formula & space group & method & result & measured \\
\hline
ordered Mg$_{0.5}$Zn$_{0.5}$Se & I$\bar{4}$2d, no. 122 & r2SCAN+rVV10 shifted to the HSE06 gap & refractive index at 589 nm (across c) 2.38; refractive index at 589 nm (along c) 2.39 & - \\
YHI$_2$ & R3m, no. 160 & r2SCAN+rVV10 shifted to the HSE06 gap & refractive index at 589 nm (across c) 2.44; refractive index at 589 nm (along c) 2.40 & - \\
NaGaBr$_4$ & Pnma, no. 62 & r2SCAN+rVV10 shifted to the HSE06 gap & refractive index at 589 nm (along a) 1.83; refractive index at 589 nm (along b) 1.81; refractive index at 589 nm (along c) 1.82 & - \\
YBO$_2$Se & Cmc2$_1$, no. 36 & r2SCAN shifted to the HSE06 gap & refractive index at 589 nm (along a) 2.27; refractive index at 589 nm (along b) 1.94; refractive index at 589 nm (along c) 1.99 & - \\
Rb$_2$SrP$_2$O$_7$ & C2/c, no. 15 & r2SCAN shifted to the HSE06 gap & refractive index at 589 nm (nearly perpendicular to the ab plane) 1.57; refractive index at 589 nm (at 7° from a) 1.59; refractive index at 589 nm (along b) 1.60 & - \\
Cs$_2$TiF$_6$ & P$\bar{3}$m1, no. 164 & r2SCAN shifted to the HSE06 gap & refractive index at 589 nm (across c) 1.57; refractive index at 589 nm (along c) 1.55 & - \\
Fe3O4F2 & C2/m & r2SCAN+U shifted to the HSE06 gap & refractive index at 589 nm (perpendicular to the bc plane) 2.25; refractive index at 589 nm (along c) 2.56; refractive index at 589 nm (along b) 2.93 & - \\
BaPbCu$_2$F$_8$ & I422, no. 97 & r2SCAN shifted to the HSE06 gap & refractive index at 589 nm (across c) 1.59; refractive index at 589 nm (along c) 1.61 & - \\
KCdB$_3$O$_6$ & C2/c, no. 15 & r2SCAN shifted to the HSE06 gap & refractive index at 589 nm (at 6° from c) 1.54; refractive index at 589 nm (along b) 1.63; refractive index at 589 nm (nearly perpendicular to the bc plane) 1.64 & - \\
CaVO$_3$ & P$\bar{1}$, no. 2 & r2SCAN+U shifted to the HSE06 gap & refractive index at 589 nm (nearly perpendicular to the ab plane) 2.50; refractive index at 589 nm (at 9° from b) 2.79; refractive index at 589 nm (at 9° from a) 2.91 & - \\
CdSnBr$_4$ & C2/m, no. 12 & r2SCAN+rVV10 shifted to the HSE06 gap & refractive index at 589 nm (nearly perpendicular to the bc plane) 2.23; refractive index at 589 nm (along b) 2.30; refractive index at 589 nm (at 7° from c) 2.34 & - \\
AgCrF4 & Cmmm & r2SCAN+U shifted to the HSE06 gap & refractive index at 589 nm (along a) 1.72; refractive index at 589 nm (along b) 1.59; refractive index at 589 nm (along c) 1.65 & - \\
CuIn$_5$Te$_8$ & C2, no. 5 & r2SCAN+rVV10 shifted to the HSE06 gap & refractive index at 589 nm (along b) 3.81; refractive index at 589 nm (at 26° from a) 3.85; refractive index at 589 nm (at 26° from c) 3.89 & - \\
CrThS$_3$ & Pnma, no. 62 & r2SCAN shifted to the HSE06 gap & refractive index at 589 nm (along a) 3.45; refractive index at 589 nm (along b) 2.97; refractive index at 589 nm (along c) 3.09 & - \\
Bi2ZnTiO6 & Amm2 & r2SCAN shifted to the HSE06 gap + spin-orbit coupling & refractive index at 589 nm (along a) 2.43; refractive index at 589 nm (along b) 2.38; refractive index at 589 nm (along c) 2.19 & - \\
RbTlPuCl$_6$ & P$\bar{3}$1c, no. 163 & r2SCAN+rVV10 shifted to the HSE06 gap & refractive index at 589 nm (across c) 1.92; refractive index at 589 nm (along c) 1.85 & - \\
C$_{15}$H$_{15}$NO$_6$S & P$\bar{1}$, no. 2 & r2SCAN+rVV10 shifted to the HSE06 gap & refractive index at 589 nm (at 57° from a) 1.53; refractive index at 589 nm (at 27° from b) 1.83; refractive index at 589 nm (at 45° from a) 2.16 & - \\
FrRb3I4 & Cmmm & r2SCAN shifted to the HSE06 gap + spin-orbit coupling & refractive index at 589 nm (along a) 1.75; refractive index at 589 nm (along b) 1.75; refractive index at 589 nm (along c) 1.74 & - \\
BaAuScSe3 & P21/m & r2SCAN+rVV10 shifted to the HSE06 gap & refractive index at 589 nm (along b) 3.12; refractive index at 589 nm (at 3° from c) 3.15; refractive index at 589 nm (nearly perpendicular to the bc plane) 3.28 & - \\
RbNaLiBr$_3$ & C2/m, no. 12 & r2SCAN+rVV10 shifted to the HSE06 gap & refractive index at 589 nm (along b) 1.67; refractive index at 589 nm (along a) 1.68; refractive index at 589 nm (perpendicular to the ab plane) 1.69 & - \\
Ba$_3$Cu$_2$Sc$_2$O$_5$S$_2$ & I4/mmm, no. 139 & r2SCAN shifted to the HSE06 gap & refractive index at 589 nm (across c) 2.34; refractive index at 589 nm (along c) 2.29 & - \\
SrAl$_2$Te$_4$ & P4/nbm, no. 125 & r2SCAN+rVV10 shifted to the HSE06 gap & refractive index at 589 nm (across c) 2.75; refractive index at 589 nm (along c) 3.00 & - \\
Ba$_2$ScMoO$_6$ & I4/mmm, no. 139 & r2SCAN+U shifted to the HSE06 gap & refractive index at 589 nm (across c) 2.36; refractive index at 589 nm (along c) 2.41 & - \\
KLiPa2S6 & R3 & r2SCAN+rVV10 shifted to the HSE06 gap & refractive index at 589 nm (across c) 3.05; refractive index at 589 nm (along c) 3.09 & - \\
Tl$_2$SrPaBr$_8$ & P2/m, no. 10 & r2SCAN+rVV10 shifted to the HSE06 gap & refractive index at 589 nm (at 24° from c) 1.79; refractive index at 589 nm (along b) 1.84; refractive index at 589 nm (at 29° from a) 1.87 & - \\
PbS & P2$_1$/m, no. 11 & r2SCAN+rVV10 shifted to the HSE06 gap & refractive index at 589 nm (along b) 3.30; refractive index at 589 nm (at 29° from a) 3.50; refractive index at 589 nm (at 30° from c) 3.64 & PbS (rock salt, Fm-3m): refractive index 4.1 (300 K) \\
CaIn$_2$S$_4$ & Cmcm, no. 63 & r2SCAN shifted to the HSE06 gap & refractive index at 589 nm (along a) 3.02; refractive index at 589 nm (along b) 2.82; refractive index at 589 nm (along c) 2.98 & - \\
K$_3$Li$_2$ZnF$_8$ & C2/m, no. 12 & r2SCAN shifted to the HSE06 gap & refractive index at 589 nm (along b) 1.38; refractive index at 589 nm (at 23° from c) 1.44; refractive index at 589 nm (at 27° from a) 1.75 & - \\
Cu$_2$PuCl$_8$ & P$\bar{1}$, no. 2 & r2SCAN+rVV10 shifted to the HSE06 gap & refractive index at 589 nm (at 43° from c) 1.96; refractive index at 589 nm (at 48° from b) 2.28; refractive index at 589 nm (at 46° from b) 2.45 & - \\
KNaFe2Br8 & P-3 & r2SCAN+U+rVV10 shifted to the HSE06 gap & refractive index at 589 nm (across c) 1.99; refractive index at 589 nm (along c) 1.98 & - \\
RbNpVO$_6$ & C2, no. 5 & r2SCAN shifted to the HSE06 gap & refractive index at 589 nm (at 27° from c) 1.69; refractive index at 589 nm (at 34° from a) 1.86; refractive index at 589 nm (along b) 1.87 & - \\
AgBiSCl$_2$ & Cmcm, no. 63 & r2SCAN shifted to the HSE06 gap + spin-orbit coupling & refractive index at 589 nm (along a) 3.19; refractive index at 589 nm (along b) 2.86; refractive index at 589 nm (along c) 2.83 & - \\